Relaxed structures from a DFT study of Mg on Hf's site next to N on O's site in HfO2 (Pca21); at a 3-fold site of O

They can include metastable forms, forms that only their symmetry keeps from distorting, and reference structures, such as a clean host or a free molecule. Many lattices were held, and may come from another functional. Learned potentials proposed many of the starting structures, and made any amorphous part.

A supercell with the defect (31 Hf, 1 Mg, 1 N and 63 O atoms, charge +3), relaxed in r2SCAN:
96
Lattice="10.4922 0 0 0 5.0301 10.1176 5.2461 -10.0602 0" pbc="T T T"
Hf 5.455 -8.814 0.019
Hf 8.07 -6.197 0.036
Hf 13.27 -6.211 0.003
Hf 5.328 -3.959 0.02
Hf 2.811 -1.186 0.031
Hf 10.685 -8.859 0.061
Hf 8.146 -1.004 0.103
O 6.634 -5.223 1.292
O 11.87 -5.221 1.25
O 4.011 -4.852 1.272
O 9.255 -4.814 1.3
O 1.42 -0.196 1.272
O 6.69 -0.148 1.291
O 4.055 0.16 1.266
O 9.296 0.218 1.272
O 6.044 -2.822 1.633
O 8.573 -7.206 1.835
O 11.203 -2.853 1.795
O 3.361 -2.216 1.774
O 8.592 -2.167 1.78
O 5.936 -7.905 1.862
O 11.19 -7.895 1.855
O 13.797 -7.171 1.853
Hf 10.297 -6.204 2.536
Hf 7.702 -3.86 2.548
Hf 12.915 -3.858 2.511
Hf 5.099 -1.231 2.482
Hf 2.444 1.165 2.535
Hf 5.073 -6.215 2.572
Hf 10.344 -1.185 2.551
Hf 7.705 1.208 2.58
O 6.471 -0.246 3.748
O 6.449 -5.227 3.823
O 11.71 -5.228 3.775
O 9.084 -4.863 3.812
O 3.829 -4.82 3.797
O 1.232 -0.217 3.803
O 3.844 0.144 3.759
O 9.084 0.184 3.784
O 12.387 -2.88 4.337
O 4.545 -2.2 4.307
O 9.747 -2.186 4.336
O 9.803 -7.216 4.375
O 14.955 -7.222 4.393
O 7.131 -2.875 4.351
O 7.098 2.136 4.402
O 1.924 2.157 4.36
Hf 13.203 -6.166 4.947
Hf 5.341 1.029 4.905
Hf 10.641 -3.854 5.046
Hf 8.05 -6.213 5.062
Hf 5.401 -3.884 5.089
Hf 2.789 -1.208 5.054
Hf 8.027 -1.158 5.05
Hf 10.66 1.146 5.051
O 11.827 -5.28 6.314
O 9.209 -4.742 6.334
O 11.929 -0.198 6.331
O 6.537 -0.1 6.279
O 9.353 0.115 6.279
O 4.02 0.215 6.312
O 6.674 -5.228 6.359
O 14.465 -5.106 6.367
O 3.355 -2.222 6.837
O 5.911 -2.888 6.897
O 11.187 -2.906 6.88
O 8.496 -2.055 6.944
O 0.648 2.186 6.871
O 3.495 2.831 6.86
O 7.895 2.591 6.986
Hf 12.943 -3.868 7.589
Hf 7.687 -3.786 7.593
Hf 10.378 -1.183 7.611
Hf 5.076 -1.145 7.587
Mg 7.888 0.492 7.567
Hf 2.441 1.175 7.573
Hf 5.225 -6.156 7.698
Hf 10.219 -6.007 7.655
N 6.924 2.708 7.788
O 11.756 -0.185 8.848
O 3.824 0.199 8.834
O 6.517 -5.184 8.886
O 11.771 -5.224 8.895
O 9.105 -4.812 8.87
O 14.404 -4.773 8.865
O 6.476 -0.198 8.891
O 9.183 0.132 8.919
O 7.157 2.165 8.909
O 1.871 2.224 9.344
O 7.185 -2.853 9.435
O 12.436 -2.873 9.391
O 9.813 -2.194 9.427
O 4.556 -2.116 9.435
O 4.589 2.836 9.36
O 9.693 2.859 9.355
Hf 10.645 1.152 10.098

A supercell with the defect (31 Hf, 1 Mg, 1 N and 63 O atoms, charge +3), relaxed in HSE06:
96
Lattice="10.4922 0 0 0 5.0301 10.1176 5.2461 -10.0602 0" pbc="T T T"
Hf 5.46 -8.805 0.023
Hf 8.073 -6.202 0.043
Hf 13.269 -6.212 0.008
Hf 5.323 -3.962 0.027
Hf 2.811 -1.187 0.04
Hf 10.691 -8.856 0.069
Hf 8.159 -0.996 0.113
O 6.646 -5.214 1.292
O 11.881 -5.208 1.252
O 4.023 -4.863 1.275
O 9.266 -4.823 1.305
O 1.438 -0.183 1.277
O 6.711 -0.134 1.292
O 4.073 0.146 1.269
O 9.316 0.208 1.274
O 6.051 -2.817 1.625
O 11.203 -7.881 1.842
O 8.586 -7.218 1.821
O 13.808 -7.182 1.84
O 11.213 -2.841 1.783
O 3.371 -2.228 1.762
O 8.603 -2.174 1.769
O 5.949 -7.893 1.851
Hf 10.297 -6.209 2.543
Hf 7.704 -3.858 2.548
Hf 12.914 -3.852 2.514
Hf 5.102 -1.241 2.485
Hf 2.446 1.17 2.545
Hf 5.073 -6.221 2.579
Hf 10.348 -1.189 2.559
Hf 7.707 1.215 2.589
O 6.461 -0.238 3.743
O 6.439 -5.219 3.824
O 11.704 -5.222 3.78
O 9.075 -4.873 3.816
O 3.818 -4.83 3.798
O 1.223 -0.207 3.807
O 3.837 0.135 3.765
O 9.075 0.173 3.786
O 7.16 -7.891 4.349
O 7.122 -2.868 4.337
O 12.377 -2.869 4.323
O 4.537 -2.211 4.296
O 9.74 -2.198 4.324
O 9.792 -7.231 4.359
O 14.941 -7.234 4.381
O 7.086 2.145 4.39
Hf 13.199 -6.163 4.945
Hf 5.337 1.02 4.903
Hf 8.028 -1.165 5.049
Hf 8.051 -6.217 5.07
Hf 5.403 -3.881 5.092
Hf 10.641 -3.851 5.053
Hf 2.787 -1.213 5.062
Hf 10.661 1.148 5.059
O 11.834 -5.274 6.318
O 9.217 -4.744 6.34
O 11.942 -0.186 6.335
O 6.54 -0.111 6.268
O 9.366 0.103 6.279
O 4.03 0.204 6.316
O 6.684 -5.217 6.362
O 14.473 -5.128 6.367
O 3.362 -2.236 6.824
O 5.918 -2.884 6.887
O 11.196 -2.895 6.865
O 8.502 -2.058 6.935
O 0.657 2.198 6.86
O 3.506 2.828 6.851
O 7.849 2.561 6.978
Hf 12.941 -3.866 7.598
Hf 7.689 -3.78 7.597
Hf 5.076 -1.151 7.592
Hf 10.383 -1.187 7.62
Mg 7.887 0.456 7.567
Hf 2.445 1.181 7.581
Hf 5.237 -6.153 7.706
Hf 10.214 -6.002 7.669
N 6.92 2.702 7.792
O 3.815 0.191 8.839
O 6.513 -5.171 8.891
O 11.76 -5.209 8.899
O 9.094 -4.823 8.874
O 14.402 -4.773 8.867
O 6.461 -0.194 8.891
O 11.748 -0.17 8.85
O 9.179 0.12 8.927
O 7.152 2.18 8.9
O 1.865 2.237 9.332
O 9.691 2.857 9.342
O 12.428 -2.856 9.375
O 7.178 -2.84 9.423
O 9.807 -2.208 9.414
O 4.548 -2.124 9.425
O 4.583 2.827 9.352
Hf 10.642 1.159 10.102

A supercell with the defect (31 Hf, 1 Mg, 1 N and 63 O atoms, charge +3), relaxed in PBEsol:
96
Lattice="10.4922 0 0 0 5.0301 10.1176 5.2461 -10.0602 0" pbc="T T T"
Hf 5.457 -8.813 0.017
Hf 8.072 -6.198 0.038
Hf 13.271 -6.211 0.001
Hf 5.326 -3.959 0.022
Hf 2.814 -1.186 0.028
Hf 10.687 -8.861 0.059
Hf 8.148 -1.001 0.102
O 6.632 -5.224 1.3
O 11.868 -5.224 1.255
O 4.009 -4.852 1.277
O 9.254 -4.813 1.307
O 1.417 -0.199 1.275
O 6.688 -0.151 1.296
O 4.053 0.161 1.272
O 9.295 0.22 1.277
O 6.045 -2.823 1.632
O 8.573 -7.206 1.834
O 13.797 -7.17 1.849
O 11.204 -2.855 1.794
O 3.363 -2.216 1.772
O 8.593 -2.167 1.778
O 5.935 -7.908 1.86
O 11.189 -7.898 1.853
Hf 10.295 -6.205 2.536
Hf 7.701 -3.861 2.548
Hf 12.914 -3.86 2.51
Hf 5.098 -1.231 2.48
Hf 10.342 -1.185 2.549
Hf 2.443 1.162 2.532
Hf 5.071 -6.215 2.572
Hf 7.704 1.208 2.579
O 6.451 -5.23 3.83
O 11.711 -5.23 3.778
O 9.086 -4.863 3.817
O 3.832 -4.818 3.802
O 1.234 -0.22 3.806
O 6.474 -0.249 3.751
O 3.844 0.143 3.762
O 9.086 0.184 3.787
O 12.387 -2.881 4.335
O 4.545 -2.198 4.306
O 9.746 -2.186 4.332
O 9.804 -7.216 4.375
O 14.954 -7.222 4.389
O 7.131 -2.878 4.351
O 7.097 2.134 4.398
O 1.925 2.154 4.357
Hf 13.202 -6.167 4.947
Hf 5.341 1.025 4.904
Hf 10.642 -3.855 5.044
Hf 8.029 -1.159 5.049
Hf 10.662 1.144 5.046
Hf 8.051 -6.213 5.062
Hf 5.402 -3.885 5.089
Hf 2.791 -1.208 5.052
O 11.827 -5.273 6.315
O 9.207 -4.736 6.337
O 11.93 -0.2 6.335
O 6.531 -0.106 6.28
O 9.36 0.112 6.279
O 4.018 0.217 6.316
O 6.674 -5.228 6.364
O 14.464 -5.109 6.373
O 3.357 -2.221 6.835
O 5.909 -2.891 6.898
O 11.187 -2.907 6.878
O 8.495 -2.05 6.945
O 0.649 2.185 6.867
O 3.495 2.834 6.86
O 7.876 2.601 6.965
Hf 12.942 -3.87 7.585
Hf 7.687 -3.785 7.591
Hf 10.38 -1.184 7.61
Hf 5.074 -1.144 7.585
Mg 7.889 0.494 7.569
Hf 2.438 1.177 7.57
Hf 5.228 -6.155 7.7
Hf 10.218 -6.005 7.654
N 6.91 2.725 7.782
O 3.822 0.2 8.838
O 6.521 -5.183 8.891
O 11.776 -5.226 8.9
O 9.106 -4.809 8.877
O 14.409 -4.77 8.869
O 6.473 -0.202 8.902
O 11.758 -0.184 8.852
O 9.188 0.131 8.927
O 7.149 2.158 8.895
O 1.865 2.225 9.342
O 7.186 -2.853 9.435
O 12.436 -2.875 9.387
O 9.812 -2.194 9.426
O 4.556 -2.113 9.433
O 4.585 2.838 9.36
O 9.687 2.855 9.35
Hf 10.647 1.15 10.099

A supercell with the defect (31 Hf, 1 Mg, 1 N and 63 O atoms, charge +3), relaxed in RPBE:
96
Lattice="10.4922 0 0 0 5.0301 10.1176 5.2461 -10.0602 0" pbc="T T T"
Hf 10.682 -8.863 0.048
Hf 5.452 -8.821 0.009
Hf 8.069 -6.194 0.03
Hf 5.33 -3.956 0.011
Hf 2.814 -1.185 0.017
Hf 8.136 -1.008 0.091
O 11.854 -5.238 1.245
O 6.619 -5.235 1.289
O 3.996 -4.835 1.266
O 9.239 -4.798 1.294
O 1.397 -0.216 1.261
O 6.666 -0.166 1.285
O 4.032 0.179 1.26
O 9.272 0.237 1.266
O 6.036 -2.83 1.642
O 11.187 -2.871 1.815
O 3.348 -2.197 1.788
O 8.577 -2.154 1.791
O 5.914 -7.927 1.879
O 11.167 -7.918 1.876
O 8.552 -7.184 1.86
O 13.776 -7.147 1.876
Hf 10.296 -6.199 2.526
Hf 7.698 -3.861 2.545
Hf 12.915 -3.86 2.503
Hf 5.096 -1.223 2.476
Hf 10.339 -1.181 2.54
Hf 2.441 1.159 2.521
Hf 5.074 -6.211 2.561
Hf 7.701 1.205 2.569
O 6.486 -0.258 3.749
O 6.463 -5.24 3.819
O 11.722 -5.237 3.765
O 3.847 -4.802 3.792
O 9.098 -4.847 3.806
O 1.246 -0.234 3.795
O 3.855 0.16 3.751
O 9.097 0.199 3.777
O 4.56 -2.183 4.323
O 9.832 -7.187 4.406
O 14.978 -7.202 4.409
O 7.145 -2.889 4.374
O 12.405 -2.897 4.359
O 9.758 -2.168 4.354
O 1.945 2.136 4.377
O 7.121 2.119 4.419
Hf 13.209 -6.169 4.937
Hf 5.346 1.041 4.904
Hf 10.642 -3.856 5.036
Hf 2.793 -1.202 5.045
Hf 8.026 -1.151 5.047
Hf 10.661 1.144 5.037
Hf 8.05 -6.212 5.052
Hf 5.4 -3.887 5.086
O 11.819 -5.293 6.303
O 9.195 -4.729 6.326
O 11.916 -0.214 6.325
O 6.524 -0.094 6.283
O 9.345 0.131 6.272
O 4.011 0.235 6.308
O 6.662 -5.245 6.354
O 14.452 -5.087 6.363
O 5.89 -2.906 6.917
O 11.166 -2.927 6.903
O 3.34 -2.2 6.856
O 11.123 2.167 6.886
O 3.485 2.837 6.87
O 8.472 -2.029 6.971
O 7.936 2.607 6.989
Hf 10.223 -6.013 7.634
Hf 12.943 -3.871 7.576
Hf 7.684 -3.789 7.586
Hf 10.375 -1.18 7.602
Hf 5.075 -1.14 7.58
Mg 7.886 0.493 7.561
Hf 2.435 1.174 7.561
Hf 5.213 -6.162 7.685
N 6.931 2.701 7.776
O 11.767 -0.201 8.843
O 3.833 0.211 8.827
O 6.526 -5.203 8.876
O 11.783 -5.243 8.885
O 9.12 -4.798 8.861
O 14.411 -4.766 8.858
O 6.487 -0.211 8.891
O 9.189 0.152 8.912
O 7.163 2.152 8.913
O 12.452 -2.897 9.412
O 1.882 2.205 9.361
O 4.598 2.849 9.367
O 9.697 2.865 9.368
O 7.203 -2.876 9.458
O 9.827 -2.171 9.45
O 4.571 -2.099 9.455
Hf 13.269 -1.18 10.113
Hf 10.647 1.15 10.093
